Simulation summary

Calculations on NiMn2Cl6 in P2/m, #10 with r2SCAN+U (remark: the magnetic order is undecided) yield a magnetic moment per atom of 1.11 μB per atom.

With DFT (PBE), we obtain for Re2P in Pnma, #62 a shear modulus of 185 GPa and an elastic modulus (E) of 460 GPa.